First-principles data

r2SCAN+rVV10 run on arsenic selenide (No. 12), Zn at an interstitial site finished: nearest-neighbour distance d_NN of Zn (neighbour: Se), charge +2 = 2.62 angstrom, nearest-neighbour distance d_NN of Zn (neighbour: As), charge 0 = 2.40 angstrom